Simulation summary

## monoclinic HfO₂ (P2₁/c), Al(Hf), charge +1, spin 1, about C1 symmetry, nucleus: O with 3 Hf at 2.14 to 2.20 Å, 2.6 Å from the atom with the most spin
DD-PBE0 on HSE06 geometries results
remark: a lower, rearranged state exists
¹⁷O A_iso: -23.3 MHz
oxygen-17 anisotropic hyperfine constant b, defined by A∥ = a + 2b: -58.0 MHz
¹⁷O nuclear quadrupole coupling e²Qq/h: -12.2 MHz
∫(ρ↑ − ρ↓) dV over the atom's Voronoi cell: 0.744 electrons

## low quartz (SiO₂), C(O)-Ge(Si) pair, charge -1, spin 1/2, about C1 symmetry, nucleus: O with 1 Si at 1.60 Å and 1 Ge at 1.78 Å, 2.93 Å from the atom with the most spin
PBEsol on HSE06 geometries results
¹⁷O A_iso: -2.46 MHz
oxygen-17 anisotropic hyperfine constant b, defined by A∥ = a + 2b: -2.79 MHz
¹⁷O nuclear quadrupole coupling e²Qq/h: -5.16 MHz
∫(ρ↑ − ρ↓) dV over the atom's Voronoi cell: 0.015 electrons

## α-Al₂O₃ (R3̄c), Si(Al)-Hᵢ pair, charge +1, spin 1/2, about C1 symmetry, nucleus: O with 4 Al at 1.84 to 1.98 Å and 1 H at 2.03 Å, 2.03 Å from the atom with the most spin
PBEsol on HSE06 geometries results
remark: this charge is never the stable one
¹⁷O A_iso: -36.2 MHz
oxygen-17 anisotropic hyperfine constant b, defined by A∥ = a + 2b: -9.13 MHz
¹⁷O nuclear quadrupole coupling e²Qq/h: 2.05 MHz
∫(ρ↑ − ρ↓) dV over the atom's Voronoi cell: 0.053 electrons